Calculated properties

compound	space group	method	result
monoclinic CaF5V	P21/c, #14	r2SCAN+U	Pugh's ratio B/G 1.93; v_l 5.53 km s⁻¹; sound velocity v_T (shear mode) 3.06 km s⁻¹; Debye sound velocity v_D 3.41 km s⁻¹; characteristic Debye temperature Θ 420 K; minimum lattice contribution to the thermal conductivity 1.1 W/m·K
ZnInF4	P1	DFT-r2SCAN	energy spacing of the two uppermost valence bands 1.68 eV
Ba3CuAg	C2/m	r2SCAN+rVV10	Drude plasma energy ħΩ_p 1.89 eV; √⟨v_F²⟩ 2.71 ×10⁵ m/s; figure of merit ρ_0λ 40.6 ×10⁻¹⁶ Ω m²; minimum unscreened plasma frequency 1.50 eV; highest plasma frequency ω_p in any direction 2.16 eV; ρλ along the most favorable axis 32.5 ×10⁻¹⁶ Ω m²
trigonal Ag3InMg2	P-3m1, #164	DFT-r2SCAN	B_0 77 GPa
monoclinic Cl2Pb3Se2	C2/m, #12	r2SCAN+rVV10	density-of-states mass of conduction electrons 0.57 m₀; effective density of states in the conduction band at 300 K 1.1e+19 cm⁻³; energy separation to the next conduction band 0.86 eV; effective mass of a hole (m*_h) 0.42 m₀; hole density-of-states effective mass 0.96 m₀; effective DOS N_v (T = 300 K) 2.4e+19 cm⁻³
monoclinic Au3La6N	P21/c, #14	DFT-r2SCAN	average Bader volume of La 27.3 Å³; average Bader volume of Au 36.6 Å³; average Bader volume of N 15.6 Å³
RbScGeBr6	P312	r2SCAN+rVV10	d_NN(Sc–Br) 2.65 Å; d_NN(Ge–Br) 2.78 Å; d_NN(Rb–Br) 3.36 Å
rhombohedral IrSc2Zn16	R3m, #160	DFT-r2SCAN	ε_2 at 0.5 eV excluding the intraband (Drude) term 118; ε_2 at 0.75 eV excluding the intraband (Drude) term 75; ε_2 at 1 eV excluding the intraband (Drude) term 51; ε_2 at 1.25 eV excluding the intraband (Drude) term 36; ε_2 at 1.5 eV excluding the intraband (Drude) term 24; ε_2 at 2 eV excluding the intraband (Drude) term 21